Ni2P2O7 [C2/m], (110) surface, 9.9 Å film | HSE06 hybrid DFT (remark: not the ground state) | surface energy σ 0.43 J m⁻²
BaH2O7Br2 [C2/c], Se substituting for O (site 4 of 4), 1 in 14 | DFT-LDA (remark: doubtful: it includes the strain energy of another functional's geometry) | substitutional energy 2.94 eV
tetragonal TaTi₂Nb₁₂ [I4/m] | SevenNet-0 (machine-learned potential) | ΔEf 0.00 eV atom⁻¹
orthorhombic Cs₂PdS₂ [Cmc2₁], (110) slab, 10.6 Å film | r2SCAN meta-GGA | CBM depth below vacuum 1.47 eV
tetragonal La₃GaO [P4/mmm], (110) slab, 10.7 Å film | rMS-RPBEl (remark: doubtful: it includes the strain energy of another functional's geometry) | surface energy σ 0.59 J m⁻²
rhombohedral Pt₅Pd₃ [R-3m], Cu-on-Pd substitution (CuPd), 1 in 12 | HSE06 hybrid DFT | electronic DOS in a window of about ±0.4 eV centered on the Fermi energy 1.122 states/eV per atom
rhombohedral ordered Cd₀.₂₅Hg₀.₇₅Te [R3m], neutral Te vacancy (VTe) (site 3 of 4), 32-atom cell | r2SCAN meta-GGA | average outward breathing displacement of the defect's nearest neighbours -0.539 Å | maximum change in position of a host atom 1.233 Å
orthorhombic In₂GaAs₃ [C222₁] | HSE06 hybrid DFT | calculated energy band gap 0.66 eV
monoclinic Sr₂LuBiO₆ [P2₁/c], (010) slab, 5.9 Å film | HSE06 hybrid DFT | valence band maximum below the vacuum level 5.77 eV
Mn2Rh3Ge [P-3m1] | r2SCAN meta-GGA | B0 196 GPa
Lu2Au2In [P4/mbm], (100) surface, 3.9 Å film | HSE06 hybrid DFT (remark: doubtful) | electronic DOS in a window of about ±0.2 eV centered on the Fermi energy 0.586 states/eV per atom
tetragonal Pd₉GaSn₂ [P4/mmm], Zn-on-Pd substitution (ZnPd) (site 4 of 4), 11.1% Zn | AM05 | electronic DOS in a window of about ±0.4 eV centered on the Fermi energy 0.285 states/eV per atom
orthorhombic In₂GaTe₂Se [Imm2] | r2SCAN meta-GGA | ΔEf -0.37 eV atom⁻¹
monoclinic Li₂AlPt₃Pd₆ [C2/m] | HSE06 hybrid DFT | calculated energy band gap 0.00 eV
ordered Mg₂In₂.₅Ga₀.₅, (001)-oriented film, about 14 Å thick (on the ordered crystal's own axes), with Hg for the outermost In | DFT-LDA (remark: doubtful) | electronic DOS in a window of about ±0.2 eV centered on the Fermi energy 0.420 states/eV per atom
monoclinic Co₃Ga₂SnGe [C2/c] | PET-OMat-S (machine-learned potential) | largest normal-mode wavenumber at the simulation cell's Brillouin-zone center 283.9 cm-1 | formation energy referenced to the Immm phases of Co₃Ga₂Ge₂ and Co₃Ga₂Sn₂ 14.90 meV atom⁻¹